Formula; Space group; Method; Result; measured
orthorhombic V3B4; Immm; r2SCAN; "ρ 5.51 g/cm³; cohesive energy (E_coh) 6.42 eV per atom; DOS(EF) 0.38 per eV per atom"; density = 5.43 g/cm³ (orthorhombic, theoretical density)
orthorhombic Sn2TeO7; P2_12_12; r²SCAN+rVV10; "ρ 6.84 g/cm³; formation energy ΔEcp relative to the most competing phases 38 meV atom⁻¹; cohesive energy (E_coh) 4.48 eV per atom"; -
trigonal TiGe2N4; P-3m1; r²SCAN+rVV10; "ρ 5.28 g/cm³; cohesive energy (E_coh) 5.30 eV per atom"; -
orthorhombic Ba3PtO; Cmcm; r²SCAN+rVV10; "ρ 7.20 g/cm³; formation energy ΔEcp relative to the most competing phases 133 meV atom⁻¹; cohesive energy (E_coh) 4.53 eV per atom; DOS(EF) 0.62 per eV per atom"; -
tetragonal TiNiCu; I4mm; r2SCAN; "ρ 7.46 g/cm³; formation energy ΔEcp relative to the most competing phases -23 meV atom⁻¹; cohesive energy (E_coh) 4.72 eV per atom; DOS(EF) 0.43 per eV per atom"; -
orthorhombic Ac3PtGe2; Pnma; r2SCAN; "ρ 9.36 g/cm³; cohesive energy (E_coh) 4.96 eV per atom"; -
La3CuGeSe7; P63; r2SCAN; "ρ 5.89 g/cm³; formation energy ΔEcp relative to the most competing phases -46 meV atom⁻¹; cohesive energy (E_coh) 4.74 eV per atom"; -
orthorhombic RbMoO2(AsO4); Fddd; r2SCAN; "ρ 4.03 g/cm³; formation energy ΔEcp relative to the most competing phases -2 meV atom⁻¹; cohesive energy (E_coh) 4.80 eV per atom"; -
monoclinic Ca3V2O8; C2/m; r2SCAN; "ρ 3.47 g/cm³; formation energy ΔEcp relative to the most competing phases 1 meV atom⁻¹; cohesive energy (E_coh) 6.01 eV per atom"; Ca3V2O8 (R3c): density = 3.177 g/cm³ (X-ray density)
hexagonal Zr3Tc2Ga3B; P6_3/mcm; r2SCAN; "ρ 8.03 g/cm³; formation energy ΔEcp relative to the most competing phases 29 meV atom⁻¹; cohesive energy (E_coh) 5.54 eV per atom; DOS(EF) 0.40 per eV per atom"; -
tetragonal AcGaGe; I4_1md; r2SCAN; "ρ 7.96 g/cm³; formation energy ΔEcp relative to the most competing phases -20 meV atom⁻¹; cohesive energy (E_coh) 4.20 eV per atom; DOS(EF) 0.28 per eV per atom"; -
tetragonal Li2CN2; I4/mmm; r²SCAN+rVV10; "ρ 1.56 g/cm³; formation energy ΔEcp relative to the most competing phases -354 meV atom⁻¹; cohesive energy (E_coh) 4.89 eV per atom"; density = 1.51 g/cm³ (tetragonal)
trigonal Na3YBr6; P-31c; r²SCAN+rVV10; "ρ 3.49 g/cm³; formation energy ΔEcp relative to the most competing phases 7 meV atom⁻¹; cohesive energy (E_coh) 3.59 eV per atom"; -
orthorhombic Rb3Au7; Cmmm; PBE; "ρ 9.48 g/cm³; formation energy ΔEcp relative to the most competing phases -26 meV atom⁻¹; cohesive energy (E_coh) 2.65 eV per atom; DOS(EF) 0.23 per eV per atom"; -
orthorhombic NdCoC2; Amm2; r2SCAN; "ρ 7.26 g/cm³; formation energy ΔEcp relative to the most competing phases 19 meV atom⁻¹; DOS(EF) 0.34 per eV per atom"; -
orthorhombic BaGe; Cmcm; r²SCAN+rVV10; "ρ 5.38 g/cm³; formation energy ΔEcp relative to the most competing phases -33 meV atom⁻¹; cohesive energy (E_coh) 3.89 eV per atom; DOS(EF) 0.24 per eV per atom"; -
tetragonal Yb2Cu2In; P4/mbm; r2SCAN; "ρ 9.33 g/cm³; formation energy ΔEcp relative to the most competing phases 20 meV atom⁻¹; cohesive energy (E_coh) 3.21 eV per atom; DOS(EF) 0.88 per eV per atom"; -
tetragonal Dy2CrGeO8; I-4m2; r2SCAN; "ρ 6.08 g/cm³; formation energy ΔEcp relative to the most competing phases -24 meV atom⁻¹"; -
rhombohedral TlLaI; R-3m; r2SCAN; "ρ 6.73 g/cm³; formation energy ΔEcp relative to the most competing phases -29 meV atom⁻¹; cohesive energy (E_coh) 3.55 eV per atom"; -
rhombohedral KIrTe2; R-3m; r²SCAN+rVV10; "ρ 7.31 g/cm³; cohesive energy (E_coh) 4.00 eV per atom"; -
tetragonal IrBe2B2; I4/mmm; PBE; "ρ 9.08 g/cm³; formation energy ΔEcp relative to the most competing phases 420 meV atom⁻¹; cohesive energy (E_coh) 5.35 eV per atom; DOS(EF) 0.27 per eV per atom"; -
tetragonal CsPt2P2; I4/mmm; r²SCAN+rVV10; "ρ 8.13 g/cm³; formation energy ΔEcp relative to the most competing phases 135 meV atom⁻¹; cohesive energy (E_coh) 4.57 eV per atom; DOS(EF) 0.41 per eV per atom"; -
rhombohedral Rh5Ga4Ge; R-3m; r2SCAN; "ρ 10.50 g/cm³; formation energy ΔEcp relative to the most competing phases 69 meV atom⁻¹; cohesive energy (E_coh) 4.87 eV per atom; DOS(EF) 0.68 per eV per atom"; -
cubic CoIr3; Pm-3m; r2SCAN; "ρ 19.49 g/cm³; formation energy ΔEcp relative to the most competing phases 42 meV atom⁻¹; cohesive energy (E_coh) 6.48 eV per atom; DOS(EF) 0.90 per eV per atom"; -